{"formula": "Co₃FeGa₄ (001)", "sg": "#123", "case": "Fe termination above Ga", "xc": "DFT (r2SCAN)", "work function Φ [eV]": 4.32}
{"formula": "BaGaN (201̄)", "sg": "#12", "case": "a half-occupied layer of Ba termination above Ba", "xc": "DFT (r2SCAN)", "work function Φ [eV]": 2.33}
{"formula": "In₄Mg₄Sr₃ (001)", "sg": "#71", "case": "SrIn₂ termination above Sr", "xc": "DFT (r2SCAN)", "work function Φ [eV]": 3.51}
{"formula": "O₁₁SrV₆ (101̄0)", "sg": "#194", "case": "2 O (out of SrVO₄) termination above 4 V, SrVO₄ and O", "xc": "DFT (r2SCAN)", "work function Φ [eV]": 4.14}
{"formula": "half-Heusler AuLiSb (311)", "case": "a half-occupied layer of Sb termination above Li", "xc": "DFT (r2SCAN)", "work function Φ [eV]": 4.06}
{"formula": "Co₂GaGe₂ (0001)", "sg": "#164", "case": "Ge termination above Co", "xc": "DFT (r2SCAN)", "work function Φ [eV]": 4.84}
{"formula": "Al₂Au₂Sn (101̄1)", "sg": "#194", "case": "AlSn termination above Au", "xc": "DFT (r2SCAN)", "work function Φ [eV]": 4.33}
{"formula": "Ba5P5I3", "sg": "C2/m", "case": "(100) surface, ending in P over Ba", "xc": "r2SCAN+rVV10", "work function Φ [eV]": 3.04}